With HSE06 hybrid DFT, we obtain for a (100) slab of tetragonal InPd2Ti2 in P4/mbm (film 3.7 angstroms in thickness) (remark: doubtful: it includes the strain energy of another functional's geometry) a surface formation energy of 1.59 J/m2.
With r2SCAN meta-GGA, we obtain for a neutral tin-site vacancy (next to 2 Ca, 2 Mg and 8 Sn) in tetragonal Sn6MgCa in P4/mmm (32-site supercell, all Δμ = 0 relative to the elemental phases) an E_f of 0.24 eV.
Calculations on a (11-20) slab of trigonal Al2Pd4Mg3 in P-3m1 (film 8.7 angstroms in thickness) with rev-vdW-DF2 (remark: doubtful: it includes the strain energy of another functional's geometry) yield a surface formation energy of 1.20 J/m2.
Calculations on a neutral cerium-site vacancy in tetragonal Ni2CeP2 in I4/mmm (25-site supercell, all Δμ = 0 relative to the elemental phases) with MS0 (remark: doubtful: it includes the strain energy of another functional's geometry) yield an E_f of 3.91 eV.
With PET-OMat-S (machine-learned potential), we obtain for a neutral P vacancy in Ca3AsP2 in P-62m (36-atom cell, from the pure elements) an E_f of 1.76 eV.
Calculations on cubic TiZrHf6N2 in Fm-3m with r²SCAN+D3(BJ) yield a DOS within ~0.4 eV of E_F of 0.847 states/eV per atom and an alloy formation enthalpy from the Pm-3m parent compounds Hf3ZrN and Hf3TiN of 9.422 meV per atom.
Calculations on a (110) slab of cubic InLaMgSr in F-43m (film 5.6 angstroms in thickness) with DFT (PBEsol) yield a surface formation energy of 0.63 J/m2.
Calculations on monoclinic WMoV4Ti2Si4 in Cm with HSE06 hybrid DFT yield a DOS within ~0.4 eV of E_F of 0.467 states/eV per atom and an alloy formation enthalpy from the Amm2 parent compounds TiV2WSi2 and TiV2MoSi2 of 0.240 meV per atom.
With r2SCAN meta-GGA, we obtain for a (11-20) slab of trigonal RuKTeO6 in P312 (film 5.2 angstroms in thickness) (remark: not the ground state) a surface formation energy of 0.51 J/m2.
With r2SCAN meta-GGA, we obtain for neutral interstitial aluminum in orthorhombic AlPtMg in Pnma (24-atom host supercell) a greatest distance moved by any host atom of 0.757 angstrom.
Calculations on monoclinic Zn5AuY2 in P21/m with r2SCAN meta-GGA yield a cell parameter a of 4.197 angstrom, a b lattice parameter of 8.931 angstrom and a cell parameter along the c axis of 8.285 angstrom.
Calculations on tellurium substituting for selenium (site 2 of 2) in monoclinic SnCdAg2SSe3 in Cm (substituted fraction x = 1/12) with PET-OMat-S (machine-learned potential) yield a substitution energy E_sub of 0.32 eV.
Calculations on a (001)-oriented film of LaCa4Se5 (roughly 15 Å in thickness, a {100} face of the cubic parent, outermost calcium substituted with magnesium) with SG4 yield a DOS within ~0.2 eV of E_F of 0.207 states/eV per atom.
When bulk YGe (Cmcm) is measured, the band gap is 0 eV (metallic, no gap). With HSE06 hybrid DFT, we obtain for a (100) slab of CrB-type YGe in Cmcm (film 10.6 angstroms in thickness) a calculated band gap of 0.00 eV.
Calculations on a neutral boron interstitial in monoclinic Ni4Ru3Mo in Cm (24-atom host supercell) with DFT (PBEsol) (remark: doubtful: the average over energy may be far from the value at the Fermi level itself, and can even change the other way) yield a DOS within ~0.4 eV of E_F of 1.200 states/eV per atom.
Calculations on neutral arsenic on the gallium site (site 2 of 3) in monoclinic AlGa3N2As2 in Cm (32-site supercell, all Δμ = 0 relative to the elemental phases) with MACE-MPA-0 (machine-learned potential) yield an E_f of 1.37 eV.
Calculations on neutral interstitial calcium in orthorhombic ZnCa in Cmcm (24-atom cell, Ca-rich growth conditions) with DFT-LDA (remark: doubtful: it includes the strain energy of another functional's geometry) yield an E_f of 1.15 eV.
With DFT (PBEsol), we obtain for a (110) slab of tetragonal Ni2Co5Fe2Si in P4/mmm (film 3.5 angstroms in thickness) a DOS within ~0.2 eV of E_F of 1.228 states/eV per atom, a spin polarisation near the Fermi level of -58.17 % and a largest local spin magnetic moment μ_spin of 2.786 μ_B.
Calculations on a neutral Zr vacancy in Zr2TaNbTe8 in P-3m1 (36-atom cell) with BEEF-vdW yield a DOS within ~0.4 eV of E_F of 0.569 states/eV per atom.
Calculations on neutral platinum on the iron site in cubic PtFeSc2 in Fm-3m (32-atom host supercell) with r2SCAN meta-GGA yield a spin polarisation near the Fermi level of -32.65 % and a largest local spin magnetic moment μ_spin of 1.671 μ_B.
Calculations on a neutral O interstitial in Co5Se8 in I-4m2 (26-atom cell, Co-rich) with DFT (PBEsol) yield an E_f of -0.17 eV.
With optB88-vdW, we obtain for a (010) slab of orthorhombic SrS3 in Aea2 (film 4.0 angstroms in thickness) an ionisation energy of 4.82 eV.
With vdW-DF2, we obtain for a two-dimensional (2D) nanosheet of monoclinic PtSn2NbS8 in P2/m (thickness of 2 layers) (remark: doubtful) a DOS within ~0.2 eV of E_F of 0.351 states/eV per atom.
With DFT (PBEsol), we obtain for a (110) slab of cubic AlKFr2Cl6 in Fm-3m (film 11.2 angstroms in thickness) an ionisation energy of 6.31 eV.
With DFT (PBEsol), we obtain for neutral tin on the copper site (site 3 of 3) in orthorhombic Sn4Cu3Au4Ni in Pmmm (24-site supercell, all Δμ = 0 relative to the elemental phases) (remark: doubtful) an E_f of 1.07 eV.
Calculations on a (10-10) slab of hexagonal ZrO (film 7.6 angstroms in thickness) with r2SCAN meta-GGA yield a calculated band gap of 0.00 eV.
Calculations on a (110) slab of orthorhombic Pd3Ca2 in Cmce (film 9.4 angstroms in thickness) with r²SCAN+rVV10 yield a DOS within ~0.2 eV of E_F of 0.401 states/eV per atom.
With r2SCAN meta-GGA, we obtain for Ca substituting for Mg (site 3 of 3) in Mg5P8 in C2/m (1 in 10) a substitution energy E_sub of -1.23 eV.
With r2SCAN meta-GGA, we obtain for a (110) slab of tetragonal Al4NiRh2Ru in P4mm (film 4.2 angstroms in thickness) an average distance from each atom to its closest neighbor of 2.489 angstrom, a height difference between the highest and lowest nuclei in the film of 2.131 angstrom and a minimum interatomic distance of 2.432 angstrom.
Calculations on CsKH2Br4 in I422 with DFT (PBEsol) yield a Voigt–Reuss–Hill shear modulus of 3.03 GPa, a Hill-averaged Young's modulus of 8.36 GPa, a highest phonon frequency at q = 0 for the cell used in the calculation of 1004 cm⁻¹, an alloy formation enthalpy from the I4/mcm parent compounds KHBr2 and CsHBr2 of 12.12 meV per atom and a polycrystalline Poisson's ratio ν (Hill average) of 0.382.
With DFT (PBEsol), we obtain for neutral hafnium on the titanium site (site 1 of 3) in monoclinic Hf2Ti5C2N5 in C2/m (42-atom host supercell) a DOS within ~0.4 eV of E_F of 0.326 states/eV per atom.
Calculations on a neutral tin-site vacancy in cubic SnRhMnTi in F-43m (32-atom host supercell) with DFT (PBEsol) (remark: doubtful: the moment doesn't fit the electron count, so bands are partly filled on this k-mesh) yield a total spin moment per cell of 3.778 μ_B and a largest local spin magnetic moment μ_spin of 1.285 μ_B.